First-principles data

r2SCAN+rVV10 gives F-43m BP(110) on I-42d CuGaSe2(110) an ideal work of separation (W_sep) of 0.998 J/m2, a minimum interfacial distance of 2.05 Å and an interfacial dipole energy of 0.731 eV.
r2SCAN+rVV10 gives hexagonal tantalum diboride (0001) deposited on orthorhombic zinc silicon nitride (010) a minimum interfacial distance of 2.00 Å and an interfacial dipole energy of 0.891 eV.
r²SCAN gives BaSb2O6 [P-31m] an incompressibility of 96 GPa.
r2SCAN+rVV10 with HSE06 band edges gives the orthorhombic niobium monoboride (111)/rhombohedral bismuth selenide (0001) contact (remark: this method failed a lab check: a barrier's change between two metals on one substrate) a hole injection barrier of 0.619 eV.
r2SCAN+rVV10 with HSE06 band edges gives the cubic silver (111)/trigonal CaCd2P2 (0001) contact (remark: this method failed a lab check: a barrier's change between two metals on one substrate) an electron injection barrier of 1.08 eV and a hole injection barrier of 0.538 eV.
r2SCAN+rVV10 predicts that cubic rubidium germanium iodide (100) deposited on tetragonal Bi2OS2 (001) has an ideal work of separation (W_sep) of 0.253 J/m2, a minimum interfacial distance of 2.78 Å and an interfacial dipole energy of 1.00 eV.
r2SCAN+rVV10 gives cubic HoTl (110) deposited on orthorhombic strontium metavanadate (101) (remark: this method failed a lab check: work of separation) an ideal work of separation (W_sep) of 2.35 J/m2.
r2SCAN+rVV10 gives a film of iridium (001) on zinc fluoride (110) (rutile structure) an interlayer distance at the interface of 1.99 Å.
r2SCAN+rVV10 with HSE06 band edges gives a film of palladium (111) on Sr-terminated strontium hafnate (101) (orthorhombic perovskite structure) an electron injection barrier of 3.27 eV.
r2SCAN+rVV10 predicts that P63/mmc MnTe(0001) on R-3m RbYS2(0001) has an ideal work of separation (W_sep) of 0.275 J/m2, a minimum interfacial distance of 3.87 Å and an interfacial dipole energy of 2.73 eV.
r2SCAN+rVV10 predicts that rhombohedral SrSn2As2 (0001) deposited on hexagonal Zr5Ge3 (0001) has an ideal work of separation (W_sep) of 1.85 J/m2, a minimum interfacial distance of 2.80 Å and a contact potential difference Φ(SrSn2As2) − Φ(Zr5Ge3) of 0.678 eV.
r2SCAN+rVV10 with HSE06 band edges predicts that the cubic gold (110)/rhombohedral potassium bismuth sulfide (10-14) contact (remark: this method failed a lab check: a barrier's change between two metals on one substrate) has an electron injection barrier of -0.274 eV and a hole injection barrier of 1.97 eV.
r²SCAN gives a film of Ta3Pt on a-Al2O3 (remark: a learned potential made the glass; this method failed a lab check: effective work function on HfO₂) an effective work function of 3.99 eV.
r2SCAN+rVV10 predicts that cubic germanium (111) deposited on orthorhombic YCuS2 (001) has an ideal work of separation (W_sep) of 0.789 J/m2, a minimum interfacial distance of 2.32 Å and an interfacial dipole energy of 0.00967 eV.
HSE06+SOC gives the Cd0.5625Mg0.4375S0.375Se0.625/Hg0.3125Zn0.25Cd0.4375S heterojunction, (001) orientation, at the in-plane lattice constant of InP a conduction-band offset (Hg0.3125Zn0.25Cd0.4375S minus Cd0.5625Mg0.4375S0.375Se0.625) of -0.621 eV, a valence-band offset (Cd0.5625Mg0.4375S0.375Se0.625 minus Hg0.3125Zn0.25Cd0.4375S) of -0.242 eV, a calculated E_g(Cd0.5625Mg0.4375S0.375Se0.625) of 2.41 eV and a calculated E_g(Hg0.3125Zn0.25Cd0.4375S) of 1.55 eV.
r2SCAN+rVV10 with HSE06 band edges predicts that Cmcm SrSn(010) on R3m InSe(0001) (remark: this method failed a lab check: a barrier's change between two metals on one substrate) has an electron injection barrier of -0.530 eV and a hole injection barrier of 1.65 eV.
r2SCAN+rVV10 with HSE06 band edges predicts that the cubic strontium oxide (100)/tetragonal Ba4Sb2O (001) interface has a valence-band offset (SrO minus Ba4Sb2O) of -2.64 eV and a conduction-band offset (SrO minus Ba4Sb2O) of 1.17 eV.
r2SCAN+rVV10 gives monolayer ZrS3 on Al(100) an unrelaxed work of separation W_sep of 0.334 J/m2, an equilibrium interlayer distance d_eq of 3.37 Å, a work function Φ of the contact of 4.35 eV and a vacuum-level shift ΔE_vac upon sheet adsorption of 0.421 eV.
r2SCAN+rVV10 with HSE06 band edges predicts that Fm-3m BaS(100) on P41212 SiO2(001) has a valence-band offset (BaS minus SiO2) of 3.23 eV and a conduction-band offset (BaS minus SiO2) of -1.26 eV.
r2SCAN+rVV10 with HSE06 band edges predicts that the tetragonal strontium orthotitanate (001)/cubic silicon (100) interface, coincidence cell 2 has a valence-band offset (Sr2TiO4 minus Si) of -3.11 eV and a conduction-band offset (Sr2TiO4 minus Si) of -0.687 eV.
r²SCAN gives double perovskite TaAlCa2O6 a calculated E_g (direct) of 4.86 eV.
r2SCAN+rVV10 gives hexagonal titanium (0001) deposited on trigonal calcium metaantimonate (11-20) a minimum interfacial distance of 1.96 Å and an interfacial dipole energy of -0.0582 eV.
HSE06+SOC gives the In0.5Al0.5P/GaP0.5625Sb0.4375 heterojunction, (001) orientation, at the in-plane lattice constant of GaAs a valence-band offset (In0.5Al0.5P minus GaP0.5625Sb0.4375) of -1.08 eV, a calculated E_g(In0.5Al0.5P) of 2.20 eV and a calculated E_g(GaP0.5625Sb0.4375) of 1.34 eV.
r2SCAN+rVV10 predicts that orthorhombic iron monoboride (001) deposited on cubic TbMg (110) has an ideal work of separation (W_sep) of 3.49 J/m2, a minimum interfacial distance of 2.48 Å and a contact potential difference Φ(FeB) − Φ(TbMg) of 1.02 eV.